According to BEEF-vdW, NbLuSe4 (P2/c) has a hole effective mass (harmonic mean over directions) of 0.305 m_e.

At the BEEF-vdW level, CaSrSb (I4/mmm) (remark: doubtful: the gap is so narrow that the bands may be inverted) shows a hole effective mass (harmonic mean over directions) of 1.381 m_e.

According to LDA, HgBeS2 (R3m) has a hole effective mass (harmonic mean over directions) of 0.313 m_e.

According to r²SCAN, Rb2KBP2 (I4/mmm) (remark: doubtful) has a hole effective mass (harmonic mean over directions) of 1.265 m_e.